compound & space group & case & method & DOS near E$_{F}$ (about ±0.2 eV) [states/eV per atom] & spin polarisation of the electronic states near the Fermi level [%] & largest local magnetic moment (spin contribution) [μB] \\
\hline
alpha-Fe & - & (001) surface, film 7.0 angstroms in thickness & PBEsol & 1.251 & -21.76 & 2.873 \\
Ni$_{5}$Pd & P2/m & (001) surface, film 6.1 angstroms in thickness & r2SCAN & 1.050 & -74.64 & 0.880 \\